## monoclinic Fe3Ni8 (C2/m)
r²SCAN results
average energy of a set of vacancies: 1.60 eV

## CuAu-ordered Ga0.5Al0.5As (P-4m2)
the study of doping limits (r²SCAN+rVV10, against HSE06's band edges) results
n-type doping limit below the CBM: -0.23 eV
p-type doping limit above the VBM: -0.51 eV
doping limit (lesser of n-type and p-type): -0.51 eV

## monoclinic CaFeTeO6 (C2)
HSE06 results
calculated bandgap energy: 2.08 eV

## tetragonal Cu16NbP15N32 (I-4)
r²SCANh results
calculated band gap including spin-orbit coupling: 2.42 eV
theoretical density: 5.40 g/cm^3
energy relative to competing phases: 19 meV per atom

## orthorhombic La3B2N4 (Immm), neutral V_N center
r²SCAN results
change in total supercell magnetisation on introducing a vacancy: 0.00 μ_B

## tetragonal Au2GaBS4 (I-4)
HSE06 results
cell volume per atom: 18.5 Å³ per atom

## triclinic ordered Ga1.5Al0.5O3 (P-1)
r²SCAN+rVV10 results
bulk elastic modulus: 191 GPa

## cubic Fe64InSi63 (Pm-3m)
r²SCAN results
theoretical density: 6.94 g/cm^3
energy relative to competing phases: 25 meV per atom
energy of cohesion: 4.90 eV atom⁻¹
N(E_F): 0.07 per eV per atom

## rhombohedral MgIn2GeO6 (R3)
r²SCAN results
theoretical density: 6.38 g/cm^3
energy relative to competing phases: 39 meV per atom
energy of cohesion: 4.78 eV atom⁻¹

## orthorhombic NaCeFe4As4 (Cmmm)
r²SCAN results
maximum local moment m_max: 2.80 μ_B
J_s: 0.00 T
magnitude of the spin polarisation P at the Fermi energy: 0.00 %
ferromagnetic stabilization energy relative to the lowest competing magnetic order: -96 meV per magnetic atom

## orthorhombic Lu2Pt (Pnma), (001) slab
r²SCAN results
surface energy per unit area: 1.20 J m⁻²

## tetragonal Cs2InCl5 (P4/mmm)
r²SCAN+rVV10 results
theoretical density: 3.36 g/cm^3
energy relative to competing phases: 25 meV per atom
energy of cohesion: 3.32 eV atom⁻¹

## ScGaO3 (C2/m)
DD-RSH-CAM with spin-orbit coupling results
calculated bandgap energy: 6.80 eV

## trigonal Hf2N2S (P-3m1), (01-12) slab
r²SCAN results
surface energy per unit area: 1.22 J m⁻²

## rhombohedral Mn3WO6 (R-3), (11-20) slab, on: anion, u: W 1.5
r²SCAN+U with 1.5 eV on W results
adsorption energy of atomic hydrogen on a surface anion: -0.09 eV

## L12 NbZn3 (Pm-3m), (221) slab
PBEsol results
surface energy per unit area: 2.29 J m⁻²